{"compound": "monoclinic Ba6SSe3Te2", "space_group": "C2/m", "method": "DFT (PBEsol)", "remark": "doubtful", "mean electron mass [electron masses]": 0.40}
{"compound": "trigonal AlFHgS", "space_group": "P3m1", "method": "DFT (r2SCAN)", "mean electron mass [electron masses]": 0.43}
{"compound": "trigonal Br2ClRb3", "space_group": "P-3m1", "method": "DFT (r2SCAN)", "mean electron mass [electron masses]": 0.40}
{"compound": "monoclinic HfLi2Na2O4", "space_group": "C2/m", "method": "DFT (r2SCAN)", "mean electron mass [electron masses]": 0.60}
{"compound": "rhombohedral LuNaTe2", "space_group": "R-3m", "method": "LMBJ", "mean electron mass [electron masses]": 0.48}
{"compound": "tetragonal B2NP", "space_group": "I-42d", "method": "GLLB-SC", "remark": "doubtful", "mean electron mass [electron masses]": 0.38}
{"compound": "orthorhombic ZrGeO4 (zirconium orthogermanate)", "space_group": "Cmmm", "method": "LDA (VWN)", "mean electron mass [electron masses]": 0.37}
{"compound": "hexagonal CuGdO2", "space_group": "P63/mmc", "method": "DFT (r2SCAN)", "mean electron mass [electron masses]": 0.69}
{"compound": "Sr2ZnTe2F2", "space_group": "P-4m2", "method": "r2SCAN+D3(BJ)", "mean electron mass [electron masses]": 0.26}
{"compound": "YSc2In2N5", "space_group": "Cm", "method": "r2SCAN+D3(BJ)", "mean electron mass [electron masses]": 0.48}
{"compound": "PbVAsO6", "space_group": "P312", "method": "hybrid DFT (HSE06)", "remark": "doubtful", "mean electron mass [electron masses]": 1.26}
{"compound": "monoclinic Pb3S2Se2Sn", "space_group": "C2/m", "method": "HISS", "remark": "doubtful", "mean electron mass [electron masses]": 0.15}
{"compound": "KSrBi", "space_group": "F-43m", "method": "rSCAN", "mean electron mass [electron masses]": 0.16}
{"compound": "tetragonal HfGeO4 (hafnium germanate)", "space_group": "I41/amd", "method": "DFT-LDA", "mean electron mass [electron masses]": 0.47}
{"compound": "orthorhombic ordered Ga0.25Al0.75P0.75Sb0.25", "space_group": "Pmm2", "method": "DFT (PBEsol)", "remark": "doubtful", "mean electron mass [electron masses]": 0.30}
{"compound": "CsNa2SbSe2S2", "space_group": "Fmm2", "method": "SOGGA11", "mean electron mass [electron masses]": 1.71}